Task: estimate the HSE06 hybrid DFT result for CrPdAu2 (P4/mmm).
Answer: V/N 16.4 A^3/atom

Q: What does mBJ give for Al3GaN3P (Pm)?
A: The m_e* is 0.28 m_e.

Task: estimate the optB88-vdW result for a (110)-oriented film of ScAu (film thickness ~14 Å).
Answer: mean density of states in a window of roughly ±0.2 eV centred on E_F 0.896 states/eV per atom

Q: What does r2SCAN+SOC give for Zn substituting for Mg in Mg2TaPt3 (P4/mmm) (1 in 8)?
A: The substitution energy is 0.42 eV.

Q: What does r2SCAN+SOC give for the (010) BaScAuTe3 surface (P21/m) (film thickness 13.0 Å) (remark: doubtful: it includes the strain energy of another functional's geometry)?
A: The surface formation energy is 0.43 J/m².

Q: What does HSE06 hybrid DFT give for K2PtSb2 (Cmcm)?
A: The computed energy gap is 1.09 eV.

Q: What does GGA-PBEsol give for Cr2TiO4 (C2/c)?
A: The largest single-site spin moment (m_max) is 2.858 Bohr magnetons.

Q: What does r2SCAN meta-GGA give for a neutral H interstitial in HfTi3C2 (P63/mmc) (48-atom cell)?
A: The maximum displacement of a host atom from its unrelaxed position is 0.052 angstrom.